Computed values

At the HSE06 (on a learned potential's structures, which DFT didn't relax again where its forces were small, with any size correction from that potential's own relaxations, and in HSE06's lattice) level, LaYO3 in Ibca (remark: here with no correction for the supercell's size) shows an activation energy for oxygen migration in all three dimensions by the vacancy mechanism, calculated with HSE06 of 0.83 eV.
According to HSE06, Zr24RuW7N48 in Cm has a calculated energy gap of 1.68 eV.
According to r2SCAN, the (100) surface of GdScO3 in Pnma (atoms: as cut, against: InP) has a semilocal ionization energy of 7.42 eV, an electron affinity χ from a semilocal functional of 2.80 eV, an E_CBM − E_CBM(InP) at the semi-local DFT level of 1.54 eV, a semilocal valence band offset (hole barrier) from InP of 2.05 eV and a barrier height min(Φ_e, Φ_h) from InP at the semi-local DFT level of 1.54 eV.
At the r2SCAN level, the (102) face of NaNi4As3 in P4/mmm (no spin) shows a γ_surf of 0.51 J m⁻².
At the PBEsol level, ZnTi4N3 in P6_3/mmc shows a compression modulus of 202 GPa.
At the r2SCAN level, the (01-18) face of HfNb3C4 in R-3m (remark: on (01−18), N next to Hf, H to C) shows a NH3 dissociated-state energy with the fragments next to each other (r2SCAN meta-GGA) of -0.41 eV.
At the HSE06 level, Ba19Ga9N9 in C2/m shows a calculated energy gap of 0.00 eV.
At the r2SCAN level, SnSi2O6 in C2/c shows an ion-clamped dielectric constant (r²SCAN) of 2.92.
At the r2SCAN level, Ta4C3 in R3m shows a surface energy of the easiest face's energetically favored termination at the upper limit of the C chemical potential of 3.48 J m⁻².
At the r2SCAN level, Sr3Ga2O6 in P1 shows a cell volume per atom of 16.2 Å3/atom.
According to r2SCAN, interstitial S in Cu7Ge in Fm-3m (remark: sensitive to the k-mesh, with the framework broken) has a S binding energy (one added atom) of -2.37 eV.
According to r2SCAN, HfTi2N3 in Immm has a cell volume per atom of 10.3 Å3/atom.
According to r²SCAN+U, Ho8Cr7O28(PO4) in I222 has a density ρ of 6.02 g/cc and a decomposition energy ΔE_d (compound minus competing phases) of 2 meV/atom.
According to r2SCAN, the (20-1) face of Ba16ZrSn7O32 in C2/m has a γ_surf of 0.56 J m⁻².
At the r2SCAN level, dilute-limit S incorporation in Ta3C in R-3m shows an enthalpy of solution of S substituting for C of -0.41 eV, a ΔH_sol(S on C site) at saturation of 1.84 eV and a change in supercell volume on replacing one carbon atom with sulfur of 8.7 Å3.
According to r2SCAN, Mg6Pt in Cmcm has a compression modulus of 56 GPa.